First-principles data

| Compound | Case | Functional | Remark | Result |
|---|---|---|---|---|
| interstitial H atom in the vicinity of the a-HfO2/a-SiO2 interface | host a-SiO2, depth from interface 1: 3.4 Å, bonded neighbors: 1 O at q = +1, 1 Si at q = -1 | hybrid DFT (HSE06) | one site in one model | net spin magnetic moment in charge state -1 0.00 Bohr magnetons; length of the shortest bond formed by the H atom, with Si, charge state -1 1.458 angstrom; IAO charge on the hydrogen atom (q = -1) -0.21 e |
| a shorted capacitor of wurtzite Al0.67Sc0.33N (0001) on Pt(111) and under Nb-ended NbN(111) | 8 cation planes thick, ordered alloy with zigzag chains of the rarer cation, fcc Pt and rock-salt NbN strained to fit the film, abrupt single-domain model, polarized toward the top interface | r²SCAN+rVV10 | not checked against measurements; the top electrode is strained by up to 5.0%; a band edge is near the Fermi level in r2SCAN+rVV10, so carriers may spill into the film | out-of-plane electric field Ez inside the film (negative if antiparallel to P) -7.9 MV/cm |
| wurtzite AlN | defect pair of substitutional zirconium on the aluminum site and a vacancy on the nitrogen sublattice, charge 0, spin 1, about Cs symmetry, nucleus: Al with 4 N at 1.87 to 1.90 Å, 5.31 Å from the atom with the most spin, mean of 2 alike | DD-PBE0 on HSE06 geometries | rough, as it's sensitive to the k-mesh; the isotropic part lacks core polarization | isotropic ²⁷Al HFCC 6.06 MHz; ²⁷Al anisotropic hyperfine constant b (A∥ = a + 2b) 0.88 MHz |
| amorphous SiO2 surface at a coverage of 4.1 OH per nm² | C atom (in a molecule with no bond to the surface; bonded to N and 3 C) of intact adsorbed tBuNH2, θ = 0.69 nm⁻² | PBEsol ΔSCF on r²SCAN+rVV10 geometries | not checked against measurements; one small patch, and a learned potential made the glass; the surface is metastable, as it has a lower form; at best metastable, as a reacted form is lower | core-level C 1s binding-energy shift (relative to C bonded to N and 3 C in gaseous tBuNH2) -0.09 eV |
| single Cr atom adsorbed at the B step edge (triangular microfacet) of Pt(111) | - | transition-state theory on r²SCAN+rVV10 with PBEsol's prefactor | this method missed its lab check on barriers; the slab's magnetism may be an artefact | single-path hop rate of a step-attached adatom along the step foot at 25 °C 130000 s⁻¹; single-path hop rate of a step-attached adatom along the step foot at 100 °C 3.8e+06 s⁻¹; single-path hop rate of a step-attached adatom along the step foot at 250 °C 1.7e+08 s⁻¹; single-path hop rate of a step-attached adatom along the step foot at 400 °C 1.4e+09 s⁻¹ |
| Au_Nb in a-NbN | site-averaged | DFT (r2SCAN) | a learned potential made the glass | net Bader charge of Au -0.56 e; V_Bader(Au) 20.3 Å³; magnetic moment of Au 0 Bohr magnetons; separation of the gold atom from its closest neighbor 2.38 angstrom |
| NH2 on fluorinated MgO(111) (13.1 bridging F/nm²) | molecularly adsorbed at 1.09 per nm² | ωB97M-V//r²SCAN+rVV10 | not checked against measurements | E_slab+ads − E_slab − E_ads,free -0.11 eV |
| bare monoclinic HfO2(001) | C atom (bonded to 2 F and C, and to O of the surface) of intact adsorbed hexafluorobutadiene, coverage 0.95 per nm² | r²SCAN ΔSCF on r²SCAN+rVV10 geometries | not checked against measurements; the surface is metastable, as it has a lower form; at best metastable, as a reacted form is lower; a bond of the surface opens | initial-state contribution to the C 1s core-level shift relative to C bonded to 2 F and C in gas-phase C4F6 1.50 eV |
| surface step SiH2I2* → SiH2I* + I* on the Ni termination of δ-Ni2Si(100) (cell axes b < a < c) covered beforehand with 2.9 PF3 per nm² | cell cross-section 1.05 nm^2 | RPBE//rev-vdW-DF2 | the layer rearranges into a higher form than its reference, and a lower one may exist; a pose with a barely broken bond is lower; an adsorbate has partly split; an adsorbed state may be short-lived; it may split as it lands | activation energy (Ea) relative to the adsorbed reactant state 0.33 eV |
| HCO on EtCp-precovered Rh(211) (1.7 EtCp/nm²) | cell cross-section 1.78 nm^2 | r²SCAN+rVV10//rev-vdW-DF2 | the same calculation in rev-vdW-DF2 missed its lab check on clean surfaces; the slab's lower magnetic state isn't used | formation energy referenced to gas-phase CH4, H2O and H2 1.08 eV |
| Al2Se2Te monolayer, α-In2Se3 structure, selenium-aluminum-tellurium-aluminum-selenium from the bottom | clamped-lattice coherent switching out of the fourfold-below, sixfold-above state, path coordinate s taken over all atoms | r²SCAN+rVV10 | not checked against measurements | vertical position of the middle anion relative to the mean of the two metal heights (positive up) at s = 0.3 Å 0.37 angstrom; vertical position of the middle anion relative to the mean of the two metal heights (positive up) at s = 0.61 Å 0.35 angstrom; vertical position of the middle anion relative to the mean of the two metal heights (positive up) at s = 0.93 Å 0.31 angstrom; vertical position of the middle anion relative to the mean of the two metal heights (positive up) at s = 1.25 Å 0.26 angstrom; vertical position of the middle anion relative to the mean of the two metal heights (positive up) at s = 1.51 Å 0.21 angstrom; vertical position of the middle anion relative to the mean of the two metal heights (positive up) at s = 1.91 Å 0.12 angstrom |
| interstitial O near the interface of amorphous SiO2 on monolayer MoS2 | 0.1 Å into the monolayer MoS2 from interface 1, bonded to 1 S at charge 0, bonded to 1 S at charge -2, Fermi level at the VBM of monolayer MoS2, against O2 molecules | HISS | one site in one model; not checked against measurements | formation energy (q = 0) -0.57 eV |
| amorphous InGaZnO_x (In/Ga/Zn molar ratio 5/1/6) | In atom (bonded to 5 O; 2.97 Å from the defect) at an O vacancy holding one H (charge -1; as H on metal; the missing O was bonded to 3 In and 1 Ga; nearest metals In at 2.2 Å, In at 2.6 Å, Ga at 2.7 Å, In at 2.8 Å and In at 3.3 Å) | DFT (r2SCAN) | not checked against measurements; a learned potential made the glass; it may ionize in a larger cell; metals trap two of the electrons, and in HSE06 such forms are almost never as stable as charge +1; without the cell's charged background, about 0.2 eV higher per unit of positive charge; with the core hole its sign may differ | initial-state In 1s binding energy relative to the average for indium in the defect-free film -0.26 eV; ΔEB(In 1s, initial state) with respect to the same site in the defect-free cell -0.37 eV |
| the aqueous conversion of [Fe(H3SiO4)(OH)(H2O)4] (octahedral, quintet, ligand bound by 1 O, protonated at O ×3) to [Fe(H3SiO4)(OH)(H2O)2] (tetrahedral, quintet, ligand bound by 1 O, protonated at O ×3) | balanced by liquid water; ligand, in any protonation state: silicate | PBE0-D3(BJ)/SMD//B3LYP-D4 with no outer waters | not checked against measurements | ΔG°(25 °C) -12.1 kJ mol⁻¹ |
| reaction Al(EtCp)(CH3)2* → Al(EtCp)(CH3)* + CH3* on Al/Ir-terminated IrAl(110) | - | optB88-vdW//rev-vdW-DF2 | the same calculation in rev-vdW-DF2 missed its lab check; an adsorbate's ring lies on the surface, and has nearly left its metal | activation energy (Ea) relative to the adsorbed reactant state 0.36 eV |
| hydroxylated, reconstructed SrO-terminated (001) surface of tetragonal SrTiO3, with OH bridging two Sr and lattice OH, after replacing 1.7 OH per nm² by F | 1.21 nm^2 surface supercell | r²SCAN+rVV10 | - | highest occupied state of the slab's upper half relative to the vacuum level -5.52 eV; local LUMO energy in the slab's upper half (vacuum level as zero) -2.94 eV |